{"compound": "Y3Ir2AgIn3", "space_group": "P-62m", "method": "DFT (PBEsol)", "remark": "doubtful", "average DOS within approximately ±0.2 eV of the Fermi level [states/eV per atom]": 0.589}
{"compound": "NiMgO3", "space_group": "No. 148", "method": "DD-r2SCANH", "computed band gap Eg [eV]": 2.64}
{"compound": "beta-ytterbium borate", "system": "neutral v_{B} center, 40-atom cell", "method": "DD-PBE0", "remark": "4f levels left out; 4f moments left out", "computed width of the largest electronic gap close to EF [eV]": 3.595, "computed gap between the highest occupied and lowest unoccupied levels [eV]": 3.315, "net μ_spin per cell [Bohr magnetons]": 3, "largest single-site spin moment (m_max) [Bohr magnetons]": 0.762}
{"compound": "InAl2NP2", "space_group": "Imm2", "system": "Sn substituting for In, 1 in 5", "method": "r2SCAN meta-GGA", "remark": "doubtful: the moment doesn't fit the electron count, so bands are partly filled on this k-mesh", "net μ_spin per cell [Bohr magnetons]": 0.778, "largest single-site spin moment (m_max) [Bohr magnetons]": 0.110}
{"compound": "TaVGe", "space_group": "Pnma", "method": "r2SCAN+D3(BJ)-ATM", "volume per atom [Å3/atom]": 15.0}
{"compound": "Sr6Zn5Al", "space_group": "Cmmm", "system": "(100) surface, 8.1 Å film", "method": "r2SCAN+D3(BJ)-ATM", "electron work function [eV]": 2.83}
{"compound": "Ga3In4PAs6", "space_group": "No. 1", "system": "neutral v_{In} center (site 1 of 4), 28-atom cell, from the pure elements", "method": "r2SCAN+rVV10", "remark": "doubtful: it includes the strain energy of another functional's geometry", "formation enthalpy [eV]": 4.12}
{"compound": "ordered BaIn2.5Al1.5", "space_group": "No. 115", "method": "WC", "remark": "doubtful: it includes the strain energy of another functional's geometry", "enthalpy of formation [eV atom⁻¹]": -0.37}
{"compound": "Mo4W5Ta(1 1 0)", "space_group": "No. 123", "system": "4.5 Å film", "method": "BEEF-vdW", "remark": "doubtful", "average DOS within approximately ±0.2 eV of the Fermi level [states/eV per atom]": 1.085}
{"compound": "cobalt phosphoselenide(0 0 1)", "space_group": "No. 198", "system": "5.5 Å film", "method": "DFT (PBEsol)", "E_surf [J/m2]": 0.61}
{"compound": "YLa4Se5", "space_group": "No. 139", "system": "Cl_{Se} center (next to 6 La), 1 in 25", "method": "r2SCAN meta-GGA", "lattice parameter a [Å]": 4.266, "lattice constant c [Å]": 30.20, "avg. dopant–NN distance (6 neighbors) [Å]": 3.053, "per-atom volume change ΔV/V0 [%]": -0.429}
{"compound": "InGaAl3As5", "space_group": "Cm", "method": "PET-OMAD-S (machine-learned potential)", "bulk modulus B0 [GPa]": 63}
{"compound": "Zn3Au2Y3", "space_group": "No. 63", "method": "DFT (PBEsol)", "remark": "without LO-TO splitting", "top zone-centre optical mode [1/cm]": 200}
{"compound": "AcOCl", "space_group": "P4/nmm", "system": "neutral Cl vacancy, 24-atom cell, from the pure elements", "method": "MACE-MPA-0 (machine-learned potential)", "formation enthalpy [eV]": 3.69}
{"compound": "Cd4Na4AsP3", "space_group": "No. 215", "method": "DFT (PBEsol)", "transverse wave speed cT in a polycrystalline solid [km s⁻¹]": 2.507, "elastic Debye temperature θD [K]": 297.8}
{"compound": "Ru4VSc3", "space_group": "No. 123", "system": "La_{Sc} center (14-fold site), 1 in 12", "method": "r2SCAN+SOC", "remark": "doubtful", "substitution energy [eV]": 1.95}
{"compound": "Zr3S4Se2", "space_group": "No. 164", "system": "Te_{Se} center, 1 in 14", "method": "rVV10", "substitution energy [eV]": 0.80}
{"compound": "Zr2TaAu2", "space_group": "I4/mmm", "method": "HSE12", "average DOS within approximately ±0.4 eV of the Fermi level [states/eV per atom]": 0.648}
{"compound": "SiSSe", "space_group": "Cmmm", "system": "Sb substituting for Si, 1 in 8", "method": "rVV10", "remark": "doubtful", "net μ_spin per cell [Bohr magnetons]": 0.097, "largest single-site spin moment (m_max) [Bohr magnetons]": 0.016}
{"compound": "Ga3In5Se4S4", "space_group": "No. 1", "system": "Sb_{Se} center (site 2 of 4), 1 in 8", "method": "SevenNet-0 (machine-learned potential)", "remark": "doubtful: it includes the strain energy of another functional's geometry", "substitution energy [eV]": 1.34}
{"compound": "AuNbHf(1 0 0)", "space_group": "No. 129", "system": "6.8 Å film", "method": "r2SCAN meta-GGA", "electron work function [eV]": 3.74}
{"compound": "SnInLaCa", "space_group": "No. 216", "method": "r2SCAN meta-GGA", "average DOS within approximately ±0.4 eV of the Fermi level [states/eV per atom]": 0.603}
{"compound": "Sn2TaSe6", "space_group": "No. 12", "method": "r2SCAN+D3(BJ)", "average DOS within approximately ±0.2 eV of the Fermi level [states/eV per atom]": 0.195}
{"compound": "B24C5As", "space_group": "No. 8", "system": "middle pair", "method": "HSE06 hybrid DFT", "remark": "doubtful: the cells may differ in a second way, such as a distortion that only some of them made, so their differences needn't come from the stated change", "computed width of the largest electronic gap close to EF [eV]": 1.294, "computed gap between the highest occupied and lowest unoccupied levels [eV]": 1.294}